Relaxed structures from a DFT study of Li on Ta's site in Ta2O5 (C2/c)

They can include metastable forms and reference structures, such as a clean host or a free molecule. Learned potentials proposed many of the starting structures, and made any amorphous part.

A periodic cell (LiO50Ta19, charge +2), relaxed in HSE06 with forces of up to 0.23 eV/Å left:
70
Lattice="6.4114 -7.3006 0.0282 -7.7548 -2.4335 5.341 -5.068 -7.3006 -5.3974" pbc="T T T"
O 1.164 -13.598 -4.182
Ta -0.938 -13.388 -4.073
Ta -3.564 -10.779 -3.946
Li -3.18 -6.575 -3.709
O -1.786 -14.925 -3.327
O -1.753 -10.101 -3.348
O -4.265 -9.368 -2.878
O -7.178 -9.998 -2.565
O -0.804 -7.571 -2.558
O -0.807 -12.444 -2.525
O -3.278 -11.768 -2.018
O 3.114 -9.486 -2.006
O -3.282 -6.951 -1.832
Ta -1.381 -10.912 -1.367
O 0.433 -10.314 -1.363
Ta -7.846 -8.534 -1.437
O -6.084 -7.792 -1.417
Ta -1.482 -6.102 -1.438
O -6.064 -12.778 -1.274
Ta 2.1 -6.055 -1.252
O 0.338 -5.419 -1.303
Ta -4.188 -13.194 -1.231
Ta -4.299 -8.441 -1.237
Ta 2.199 -10.78 -0.878
O -8.809 -11.861 -0.778
O -2.589 -14.306 -0.65
O -2.44 -9.4 -0.677
O 3.976 -6.959 -0.631
O -2.453 -4.472 -0.62
O -4.931 -5.163 -0.207
O 1.442 -2.773 -0.214
O -5.132 -15.069 -0.136
O -4.934 -10.015 -0.142
O 1.484 -7.507 -0.025
O -8.028 -14.214 0.129
O -1.5 -11.932 0.118
O -7.798 -9.454 0.126
O -1.457 -7.009 0.19
O -1.453 -2.133 0.152
O -10.231 -10.279 0.524
O -6.083 -14.841 0.672
O -4.013 -12.581 0.69
O -3.983 -7.665 0.706
O 2.539 -5.153 0.704
O -3.994 -2.717 0.746
Ta -8.523 -10.956 1.209
Ta -2.157 -8.498 1.246
O -6.73 -11.692 1.293
O -0.365 -9.229 1.334
O -6.786 -6.807 1.285
Ta -8.598 -6.16 1.304
Ta -1.922 -3.633 1.258
Ta -5.011 -10.948 1.429
Ta -5.062 -6.088 1.406
O -0.23 -4.361 1.434
Ta 1.309 -8.415 1.56
O -3.149 -10.083 2.038
O -3.039 -5.19 1.962
O -9.55 -7.579 2.107
O -5.549 -4.608 2.511
O -5.663 -9.509 2.575
O 0.722 -6.998 2.664
O -8.513 -5.1 2.794
O -2.11 -7.621 2.863
O -4.619 -6.968 3.307
O -4.623 -2.069 3.346
Ta -2.776 -5.97 3.724
Ta -2.752 -10.894 3.9
O -0.993 -10.253 4.05
Ta -5.614 -3.616 4.137

A periodic cell (LiO50Ta19, charge +2), relaxed in DD-RSH-CAM with forces of up to 0.35 eV/Å left:
70
Lattice="6.4114 -7.3006 0.0282 -7.7548 -2.4335 5.341 -5.068 -7.3006 -5.3974" pbc="T T T"
O 1.143 -13.579 -4.198
Ta -0.938 -13.392 -4.075
Ta -3.551 -10.785 -3.939
Li -3.182 -6.591 -3.713
O -1.786 -14.918 -3.317
O -1.749 -10.091 -3.346
O -4.248 -9.384 -2.855
O -7.191 -9.983 -2.586
O -0.823 -7.559 -2.581
O -0.817 -12.439 -2.541
O -3.281 -11.779 -2.024
O 3.111 -9.493 -2.006
O -3.28 -6.964 -1.834
Ta -1.384 -10.921 -1.376
O 0.429 -10.342 -1.358
Ta -7.848 -8.537 -1.446
O -6.08 -7.826 -1.406
Ta -1.491 -6.108 -1.448
O -6.061 -12.814 -1.27
O 0.336 -5.453 -1.305
Ta -4.181 -13.2 -1.232
Ta -4.295 -8.452 -1.229
Ta 2.102 -6.059 -1.238
Ta 2.197 -10.782 -0.874
O -8.804 -11.864 -0.781
O -2.435 -9.409 -0.668
O -2.593 -14.309 -0.641
O 3.982 -6.959 -0.623
O -2.461 -4.476 -0.612
O -4.918 -5.151 -0.175
O 1.462 -2.76 -0.193
O -5.116 -15.085 -0.114
O -4.919 -10.008 -0.117
O 1.499 -7.499 -0.01
O -8.069 -14.197 0.128
O -1.513 -11.936 0.1
O -7.81 -9.462 0.105
O -1.465 -2.139 0.132
O -1.472 -7.013 0.178
O -10.222 -10.278 0.512
O -6.07 -14.842 0.67
O -4.013 -12.577 0.683
O -3.982 -7.656 0.703
O 2.541 -5.157 0.706
O -3.999 -2.708 0.734
Ta -8.523 -10.954 1.197
Ta -2.161 -8.488 1.238
Ta -1.921 -3.62 1.246
O -6.727 -11.66 1.292
O -0.366 -9.193 1.335
O -6.793 -6.779 1.283
Ta -8.608 -6.15 1.297
Ta -5.007 -10.944 1.442
Ta -5.071 -6.093 1.416
O -0.23 -4.326 1.43
Ta 1.315 -8.409 1.565
O -3.147 -10.074 2.048
O -3.027 -5.18 1.975
O -9.543 -7.565 2.121
O -5.534 -4.62 2.526
O -5.648 -9.518 2.597
O 0.734 -7.006 2.676
O -8.533 -5.087 2.775
O -2.129 -7.614 2.852
O -4.619 -6.971 3.305
O -4.623 -2.075 3.337
Ta -2.772 -5.967 3.709
Ta -2.751 -10.888 3.89
O -0.989 -10.283 4.045
Ta -5.605 -3.624 4.136

A periodic cell (LiO50Ta19), relaxed in HSE06 with forces of up to 0.30 eV/Å left:
70
Lattice="6.4114 -7.3006 0.0282 -7.7548 -2.4335 5.341 -5.068 -7.3006 -5.3974" pbc="T T T"
O 1.052 -13.868 -4.255
Ta -0.93 -13.308 -4.132
Ta -3.634 -10.838 -3.996
Li -3.251 -6.309 -3.753
O -1.772 -14.905 -3.359
O -1.765 -10.086 -3.38
O -4.262 -9.396 -2.877
O 2.183 -11.841 -2.829
O -0.755 -12.411 -2.552
O -7.169 -9.979 -2.58
O -0.775 -7.582 -2.558
O -3.28 -11.766 -2.08
O 3.14 -9.433 -2.015
O -3.248 -6.967 -1.867
Ta -7.825 -8.517 -1.472
Ta -1.472 -6.098 -1.456
Ta -1.364 -10.87 -1.425
O -6.067 -7.776 -1.414
Ta -4.145 -13.205 -1.318
O -6 -12.834 -1.269
O 0.388 -10.216 -1.285
Ta -4.279 -8.438 -1.273
Ta 2.101 -6.074 -1.283
O 0.347 -5.411 -1.314
Ta 2.174 -10.9 -1.134
O -8.795 -11.832 -0.79
O -2.6 -14.325 -0.652
O -2.434 -9.388 -0.708
O 3.95 -6.949 -0.676
O -2.432 -4.494 -0.646
O -4.921 -10.018 -0.178
O -4.937 -5.143 -0.183
O 1.452 -2.734 -0.219
O 1.479 -7.549 -0.09
O -1.517 -11.926 0.046
O -7.985 -14.269 0.111
O -7.795 -9.429 0.097
O -1.446 -2.144 0.11
O -1.434 -7.019 0.164
O -5.914 -15.673 0.251
O -10.236 -10.209 0.529
O -4.012 -12.607 0.653
O -3.964 -7.655 0.683
O 2.422 -5.194 0.708
O -3.935 -2.748 0.701
Ta -8.561 -10.934 1.187
Ta -2.13 -8.506 1.238
O -6.736 -11.644 1.254
O -0.336 -9.217 1.333
O -6.732 -6.756 1.283
Ta -8.547 -6.138 1.263
Ta -2.08 -3.661 1.25
Ta -4.995 -10.967 1.379
Ta -4.978 -6.065 1.437
O -0.306 -4.319 1.383
Ta 1.41 -8.513 1.462
O -3.139 -10.072 1.985
O -3.066 -5.205 1.983
O -9.415 -7.593 2.072
O -5.658 -9.503 2.524
O -5.554 -4.59 2.522
O 0.784 -7.064 2.65
O -2.12 -7.596 2.821
O -8.52 -5.079 2.751
O -4.623 -6.976 3.325
O -4.598 -2.073 3.334
Ta -2.768 -10.908 3.909
Ta -2.756 -6.08 3.929
O -0.983 -10.272 3.984
Ta -5.599 -3.586 4.126

A periodic cell (LiO50Ta19, net moment 2 μB), relaxed in DD-RSH-CAM with forces of up to 0.25 eV/Å left:
70
Lattice="6.4114 -7.3006 0.0282 -7.7548 -2.4335 5.341 -5.068 -7.3006 -5.3974" pbc="T T T"
O 1.011 -13.895 -4.228
Ta -0.94 -13.304 -4.138
Ta -3.629 -10.832 -3.99
Li -3.255 -6.318 -3.736
O -1.763 -10.075 -3.378
O -1.779 -14.892 -3.349
O -4.247 -9.407 -2.859
O 2.186 -11.849 -2.816
O -0.777 -12.398 -2.571
O -7.183 -9.965 -2.603
O -0.792 -7.569 -2.583
O -3.282 -11.769 -2.09
O 3.144 -9.436 -2.021
O -3.243 -6.983 -1.866
Ta -7.83 -8.522 -1.481
Ta -1.478 -6.103 -1.465
Ta -1.366 -10.871 -1.433
O -6.067 -7.81 -1.408
Ta -4.137 -13.202 -1.317
O -5.994 -12.866 -1.266
O 0.389 -10.244 -1.287
Ta -4.276 -8.446 -1.264
Ta 2.104 -6.076 -1.279
O 0.346 -5.447 -1.317
Ta 2.178 -10.893 -1.123
O -8.79 -11.848 -0.783
O -2.428 -9.393 -0.7
O 3.945 -6.956 -0.673
O -2.603 -14.325 -0.647
O -2.438 -4.499 -0.641
O -4.901 -10.011 -0.158
O -4.921 -5.13 -0.161
O 1.466 -2.724 -0.202
O 1.493 -7.539 -0.073
O -1.53 -11.932 0.022
O -7.984 -14.292 0.088
O -7.806 -9.438 0.075
O -1.444 -7.024 0.147
O -1.462 -2.156 0.086
O -5.938 -15.712 0.305
O -10.223 -10.211 0.511
O -4.005 -12.595 0.643
O -3.961 -7.647 0.676
O 2.421 -5.182 0.697
O -3.937 -2.739 0.689
Ta -8.559 -10.933 1.176
Ta -2.132 -8.497 1.229
Ta -2.082 -3.657 1.242
O -6.729 -11.613 1.251
O -0.335 -9.184 1.336
O -6.732 -6.723 1.283
Ta -8.548 -6.129 1.258
Ta -4.987 -10.962 1.39
Ta -4.973 -6.061 1.44
O -0.306 -4.285 1.38
Ta 1.412 -8.502 1.471
O -3.136 -10.058 1.996
O -3.061 -5.195 1.991
O -9.408 -7.573 2.083
O -5.644 -9.51 2.539
O -5.538 -4.6 2.537
O 0.798 -7.064 2.661
O -8.529 -5.058 2.728
O -2.129 -7.583 2.802
O -4.622 -6.982 3.317
O -4.599 -2.081 3.326
Ta -2.767 -10.904 3.904
Ta -2.754 -6.086 3.922
O -0.979 -10.293 3.995
Ta -5.596 -3.594 4.127
